DFT results

DFT-r2SCAN run on (010)-oriented ReVN3 surface (Cmcm, no. 63) finished: work function φ = 5.9 eV
DFT-PBEsol run on Ga13Co3K2 (Pmma, no. 51) finished: shear modulus of elasticity = 36 GPa, Young's modulus (Y) = 88 GPa
DFT-r2SCAN run on (112)-oriented Pd4IrSb5 surface (C2/c, no. 15) finished: surface energy σ = 0.8 J/m²
DFT-r2SCAN run on (001)-oriented Hf12K6N17 surface (P2/m, no. 10) finished: surface energy σ = 0.4 J/m²
DFT-HSE06 run on AlRu6ZrC2 (Fm-3m, no. 225) finished: ΔEf = -0.4 eV atom⁻¹
DFT-r2SCAN run on Co4Ca7Na5N12 (Pm, no. 6) finished: calculated band gap = 0.2 eV
DFT-r2SCAN run on Ti5Ge4 (Pnma, no. 62), O interstitial (O_i) finished: Eb of one added O atom = 2.65 eV, relaxation volume of one O interstitial = 8.1 Å^3, ΔM_tot of the cell on adding one O atom = 0.00 μ_B
the study of adsorption in HSE06+D4 (starting from r2SCAN's structures) run on (0001)-oriented IrLiO2 surface (R-3m, no. 166), slab: large finished: adsorption energy E_ads of CO calculated using HSE06 with the D4 dispersion correction = -0.45 eV
DFT-r2SCAN run on Al13Zr5Ge2 (C2/m, no. 12) finished: ΔEf = -0.5 eV atom⁻¹
DFT-r2SCAN run on (113)-oriented Al4NiFe3 surface (P4/mmm, no. 123) finished: work function φ = 4.4 eV
DFT-r2SCAN run on TaMgSr2O5F (Cm, no. 8) finished: calculated band gap = 4.7 eV
r2SCAN+rVV10 run on (01-18)-oriented CsNO3 surface (R-3c, no. 167) (remark: perhaps lowered by a distortion) finished: surface energy σ = 0.1 J/m²